Computed values

Task: estimate the SCAN result for tetragonal Sc₃Rh₂Pt [P4/mmm, no. 123] (remark: doubtful).
Answer: density of states within about 0.2 eV of the Fermi level 0.409 states/eV per atom

Q: What does r²SCAN give for Hf4RhPd [P4/mmm]?
A: The density of states within about 0.2 eV of the Fermi level is 0.696 states/eV per atom, the Drude plasma energy (mean over directions) is 4.374 eV, the Drude plasma energy (in the basal plane) is 4.686 eV, the Drude plasma energy (along c) is 3.672 eV, the resistivity times mean free path, ρλ (mean over directions) is 11.90 10⁻¹⁶ Ω m² and the resistivity times mean free path, ρλ (in the basal plane) is 10.99 10⁻¹⁶ Ω m².